Computed values

Formula  Space group  Case  Theory  Calculated band-gap energy [eV]
rubidium calcium magnesium antimonide (Rb₂CaMgSb₂)  P-4m2  under uniaxial strain of +1% in the [001] direction  GW (G₀W₀@PBEsol)  1.80
Ba5Sn  P4/mmm  -  PBEsol+D3(BJ)  0.00